Q: What does DFT (PBE) give for HfSiO4 [I-4m2] (on the lattice of HfTiO4)?
A: The lowest optical phonon frequency at Γ (imaginary shown as negative) is -264.4 cm-1 and the one-third of the trace of the high-frequency dielectric tensor is 4.002.
When unstrained HfSiO4 (phase not stated) is measured, the electronic permittivity is 3.8.